Simulation summary

Within r2SCAN on HSE06 geometries, the sulfur-tin pair (S_O–Sn_Si) in α-quartz silica (charge +1, spin 1/2, about C1 symmetry, nucleus: S with 1 Si at 2.17 Å and 1 Sn at 2.45 Å, part of the defect and with the most spin) (remark: the isotropic part lacks core polarization) is found to have an A_iso(³³S) of 50.6 MHz and a ³³S anisotropic hf interaction constant b (A_parallel = a_iso + 2b) of 78.2 MHz.
The hafnium-magnesium pair (Hf_Al–Mg_Al) in θ-alumina (in its lowest form at each charge) was studied in HSE06 hybrid DFT (remark: not checked against measurements), where its relaxation volume in charge state +1 with the Fermi level at the valence band maximum equals 17.1 Å3 and its relaxation volume in charge state +1 with the Fermi level at the conduction band minimum equals 24.4 Å3.
The recoil ejection of Pt from the surface of clean Pt(111) (kick along the outward normal to the Pt atom, which has 9 Pt-Pt bonds to the surface and is outermost, 0.80 nm² cell at 0 K) was studied in r2SCAN meta-GGA, where its mean platinum-platinum bond length to the surface before the kick equals 2.78 angstrom, its net Bader charge of the kicked platinum atom prior to recoil equals -0.05 e and its average Bader charge on the bonded Pt neighbours prior to recoil equals -0.02 e.
Within r2SCAN+rVV10 on rescaled rev-vdW-DF2 geometries, substitutional Pd at a site 4.6 Å below the Mo(100) surface (remark: the same calculation in rev-vdW-DF2 missed its lab check on pure metals) is found to have a substitution energy of Pd for Mo relative to bulk Pd and bulk Mo of 0.90 eV.
A Ga atom (bonded to 4 O; 4.00 Å from the defect) at an O vacancy with one H 2.8 Å away (charge -1; as H on metal; the missing O was bonded to 3 Ga; the metals nearest to the vacant site are Ga at 1.5 Å, Ga at 1.7 Å, Ga at 2.2 Å, Ga at 3.2 Å and Ga at 3.3 Å) in amorphous In-Ga oxide (In:Ga = 1:5) was studied in LAK on r2SCAN geometries (remark: such values missed their lab check; a learned potential made the glass; metals trap two of the electrons, and in HSE06 such forms are almost never as stable as charge +1), where its ⁷¹Ga C_Q equals 29.4 MHz.
As on Ga's site near the interface of Al2O3 on In0.5Ga0.5As(110) (5.0 Å into the In0.5Ga0.5As from interface 2, the lower (110) face of In0.5Ga0.5As against Al2O3, at a site bonded to 4 As) was studied in r2SCAN meta-GGA (remark: one site in one model; shallow levels aren't counted), where its equilibrium charge state with EF = E_VBM of In0.5Ga0.5As equals 1 e and its lowest-energy charge state with the Fermi level at the In0.5Ga0.5As CBM equals 0.00 e.
Within ωB97M-V//ωB97X-D3(BJ), the gas-phase dissociation ScH(OiPr)2 → Sc(OiPr)2 + H (remark: not checked against measurements) is found to have a bond dissociation energy at 0 K of 3.12 eV.
Ca-Ta co-doped Pbcn Hf0.5Zr0.5O2 (3.12 cat.% Ca, 6.25 cat.% Ta) (stress-free, one quasi-random Zr15Hf14Ta2CaO64 cell) was studied in GGA-PBEsol (remark: not checked against measurements), where its smallest pseudocubic lattice constant equals 4.937 angstrom, its intermediate pseudocubic lattice parameter equals 5.204 angstrom and its longest pseudocubic axis equals 5.709 angstrom.
Within r2SCAN+rVV10, SiMe2Cl2 adsorbed on Si(111), with one H on each top Si atom (coverage 0.87 per nm², intact) is found to have a Bader charge on the adsorbate (net, positive for electron loss) of -0.01 e and a shift in the local vacuum level above the surface upon adsorption of -0.47 eV.
A C atom (bonded to H and 2 C; one of 3 alike) of intact adsorbed pyridine on bare bixbyite In2O3(111) (coverage 0.56 per nm²) was studied in r2SCAN+rVV10, where its interatomic distance between bonded C and H atoms equals 1.08 angstrom, its length of the shortest carbon–carbon bond equals 1.38 angstrom, its longest C–C bond length equals 1.39 angstrom and its height relative to the topmost heavy atom of the surface before adsorption equals 2.2 angstrom.
Within RPBE on r2SCAN geometries, vacancy-assisted scandium migration in ruthenium aluminide (RuAl) (space group Pm-3m) (starting from Sc on Ru's site and a vacancy of Ru, whose lowest pair has Sc moved to Al's site) (remark: the same calculation in r2SCAN missed its lab check; an upper bound) is found to have an Ea for diffusion at constant cv of 1.92 eV.
An In atom (bonded to 6 O; 3.12 Å from the defect) at an O vacancy holding one H (charge +1; as H on metal; the missing O was bonded to 2 In, 1 Ga and 1 Zn; nearest metals Ga at 1.9 Å, Zn at 2.1 Å, In at 2.3 Å, In at 2.7 Å and In at 3.2 Å) in amorphous indium gallium zinc oxide with an atomic ratio of In:Ga:Zn = 3:2:1 was studied in r2SCAN meta-GGA (remark: not checked against measurements; a learned potential made the glass; without the cell's charged background, about 0.2 eV higher per unit of positive charge; with the core hole its sign may differ), where its In 1s BE shift (initial state only) vs. mean In BE of the defect-free film equals 0.69 eV and its initial-state In 1s core-level binding energy shift relative to the same atom in the defect-free structure equals 0.10 eV.
Within rev-vdW-DF2, the band of the symmetric Ru-N stretch of NH2 bonded to two Ru (one mode per cell) at the reacting site after the step NH3 → NH2* + H* (NH3 dissociates at a bond to H) on bare Ru(0001) (1.0 nm² cell) (remark: not checked against measurements; the product may have lower forms) is found to have an out-of-plane IR intensity per cell of 0.4 km/mol.
The yttrium-zirconium pair (Y_Hf–Zr_Hf) in polar orthorhombic hafnium oxide (space group Pca21) (charge +1, spin 1, about C1 symmetry, nucleus: O with 2 Hf at 2.10 to 2.14 Å, 1 O at 2.31 Å and 1 Y at 2.37 Å, 4.39 Å from the atom with the most spin) was studied in HSE06 hybrid DFT (remark: the electron may be partly the host's own), where its isotropic part of the ¹⁷O hyperfine tensor equals -27.0 MHz, its anisotropic part b of the ¹⁷O hyperfine interaction (A∥ = a_iso + 2b) equals -46.0 MHz, its ¹⁷O quadrupolar coupling constant CQ equals -9.78 MHz, its quadrupole asymmetry parameter equals 0.13, its atomic spin population (Voronoi partitioning) equals 0.586 electrons and its integrated s spin density inside the atomic PAW sphere equals 0.011 electrons.
migration of the O atom from a deeper site toward the Al-terminated (110) surface of Al3Ta (1.4 O atoms/nm², from its most stable site 2.15 to 5 Å deep to that up to 2.15 Å deep) was studied in rev-vdW-DF2 (remark: not checked against measurements; not the effective barrier, as the route passes a lower minimum that would trap the atom), where its energy of the saddle point relative to the starting site, without zero-point energy equals 0.41 eV.
A surface Ti atom (bonded to 5 O, and to O of the adsorbate; 0.7 Å below the adsorbate-free surface's top heavy atom) beside intact adsorbed acetone on clean anatase TiO2(101) surface (coverage 0.86 per nm²) was studied in PBEsol ΔSCF on r2SCAN+rVV10 geometries (remark: its calibration, in a metal, may not carry over; less sure for a transition metal in a compound), where its Ti 2p3/2 core-level binding energy (CLBE, from the surface's pre-adsorption vacuum level, aligned to one measured peak) equals 463.04 eV.